DFT results

* InGaAsSb (space group R3m): DFT (PBEsol) lowest optical phonon at the zone centre (negative if imaginary) 41.58 cm⁻¹
* CSi3 (space group R3m, #160): DFT (PBEsol) lowest optical phonon at the zone centre (negative if imaginary) 132.5 cm⁻¹
* AuZn3 (space group R-3m, #166): PET-OMAD-S (machine-learned potential) lowest optical phonon at the zone centre (negative if imaginary) 44.16 cm⁻¹
* AlTaW2Mo4 (space group R-3m, #166): PET-OMat-S (machine-learned potential) lowest optical phonon at the zone centre (negative if imaginary) 109.2 cm⁻¹
* Mg3BiPAs2 (space group P-6m2): r2SCAN meta-GGA lowest optical phonon at the zone centre (negative if imaginary) 26.20 cm⁻¹
* BeGeN2 (space group P-6m2): DFT-LDA (remark: doubtful) lowest optical phonon at the zone centre (negative if imaginary) -397.7 cm⁻¹
* Ba2TiWO6 (space group P4/mmm): SevenNet-l3i5 (machine-learned potential) lowest optical phonon at the zone centre (negative if imaginary) -226.0 cm⁻¹
* AuCu9Sn2 (space group P3m1, #156): SevenNet-l3i5 (machine-learned potential) lowest optical phonon at the zone centre (negative if imaginary) 15.65 cm⁻¹
* CdZn2Se3 (space group P3m1), +1% uniaxial strain along [11-20]: DFT (PBE) lowest optical phonon at the zone centre (negative if imaginary) 25.67 cm⁻¹
* In2GaPAs2 (space group P3m1, #156), uniaxial strain ε = +1% along [0001]: SevenNet-l3i5 (machine-learned potential) lowest optical phonon at the zone centre (negative if imaginary) 53.11 cm⁻¹
* KSc2AgS4 (space group P2/m, #10): PET-MAD-S 1.6 (machine-learned potential) lowest optical phonon at the zone centre (negative if imaginary) -36.89 cm⁻¹
* CaZn2As2 (space group P-3m1, #164): DFT (PBEsol) lowest optical phonon at the zone centre (negative if imaginary) 65.08 cm⁻¹
* ScV2N2Br (space group P-6m2, #187): DFT (PBEsol) lowest optical phonon at the zone centre (negative if imaginary) 63.15 cm⁻¹
* wurtzite CdSe, uniaxial strain ε = +1.5% along [11-20]: DFT (PBE) lowest optical phonon at the zone centre (negative if imaginary) 30.87 cm⁻¹
* Ti3Pd3Ga2B (space group Amm2, #38): PET-OMat-S (machine-learned potential) lowest optical phonon at the zone centre (negative if imaginary) 77.99 cm⁻¹
* Ge3Si (space group P-6m2, #187), uniaxial strain ε = -3% along [0001]: DFT (PBEsol) lowest optical phonon at the zone centre (negative if imaginary) 46.76 cm⁻¹